Compound  Symmetry  Functional  Result
2H delafossite AgCoO₂  -  r2SCAN+U  C11 319 GPa; C12 98.5 GPa; C13 104 GPa; C33 464 GPa; C44 18.3 GPa
ordered SrSn₀.₅Ge₀.₅Se₂  #10  r2SCAN+rVV10  C44 45.2 GPa; C55 45.2 GPa; C66 31.6 GPa; C15 -17.6 GPa; C25 17.8 GPa; C35 0.1 GPa